crystal; case; functional; remark; result
amorphous SiOCN with 11% H (modelled as Si40O40N18C10H14); reaction Si-C + HF → Si-F + H-C of one molecule with one Si-C bond, at one 1.84 Å bond picked for a low transition state, with the attacked Si bonded to 2 O, 1 N and 1 C, and the leaving C to 4 Si at angles of 96°, 103° and 119° to the bond; r2SCAN+rVV10; the glass is a bond-switching model; "zero-point energy correction to the pre-reaction complex energy (relative to the free gas and the empty glass) 0.07 eV; ZPVE contribution to the reaction energy ΔE_r (w.r.t. the gas-phase reactant and guest-free glass) 0.13 eV"
a-SiCN:H with 39 at.% H (modeled as Si36N22C28H54); reaction Si-C + H2 → Si-H + H-C of one molecule with one Si-C bond, at one 1.92 Å bond picked for a low transition state, with the attacked Si bonded to 2 N and 2 C, and the leaving C to 1 H and 3 Si at angles of 93°, 102° and 146° to the bond; r2SCAN+rVV10; the glass is a bond-switching model; "zero-point energy correction to the pre-reaction complex energy (relative to the free gas and the empty glass) 0.03 eV; ZPVE contribution to the reaction energy ΔE_r (w.r.t. the gas-phase reactant and guest-free glass) 0.28 eV"
phosphosilicate glass with one P to eight Si (modelled as Si32P4O74); reaction P-O + H2 → P-H + H-O of one molecule with one P-O bond, at one 1.55 Å bond picked for a low transition state, with the attacked P bonded to 4 O, and the leaving O to 1 P and 1 Si at an angle of 147° to the bond; r2SCAN+rVV10; the glass is a bond-switching model; "zero-point energy correction to the pre-reaction complex energy (relative to the free gas and the empty glass) 0.09 eV; ZPVE contribution to the reaction energy ΔE_r (w.r.t. the gas-phase reactant and guest-free glass) 0.29 eV"
amorphous Ta2O5; reaction Ta-O + HF → Ta-F + H-O of one molecule with one Ta-O bond, at one 1.84 Å bond picked as typical, with the attacked Ta bonded to 6 O, and the leaving O to 2 Ta at an angle of 145° to the bond; r2SCAN+rVV10; a learned potential made the glass; zero-point energy correction to the pre-reaction complex energy (relative to the free gas and the empty glass) 0.08 eV